DFT results

Formula & Method & Remark & Shortest W(adsorbate)–W(surface) bond length [Å] & Minimum adsorbate–surface Cl–W distance [Å] & Minimum adsorbate–surface H–W distance [Å] & Longest tungsten-chlorine bond length in the adsorbate [Å] & Length of the W–H bond in the adsorbed state [Å] \\
\hline
WHCl5 adsorbate on W(110) & rev-vdW-DF2 & a pose with a barely broken bond is lower; some starts fell apart, so it may be short-lived & 2.59 & 2.55 & 1.87 & 2.67 & 1.84 \\